low-density a-InGaZnO<sub>4</sub> model with ρ = 5.53 g·cm⁻³, O atom (neighbours Ga at 1.88 Å (which has 4 O), Zn at 1.91 Å (5 O), In at 2.06 Å (5 O); 2.45 Å from the defect) at an O vacancy holding one H (charge -1; as H on metal; the missing O was bonded to 1 In, 1 Ga and 2 Zn; nearest metals Zn at 1.9 Å, Ga at 1.9 Å, In at 2.3 Å, Zn at 2.4 Å and Ga at 3.5 Å) | HSE06 ΔSCF on r2SCAN geometries (remark: not checked against measurements; a learned potential made the glass; it may ionize in a larger cell; metals trap two of the electrons, and in HSE06 such forms are almost never as stable as charge +1; without the cell's charged background, about 0.2 eV higher per unit of positive charge) | ΔBE(O 1s) relative to the O mean in the defect-free film -0.50 eV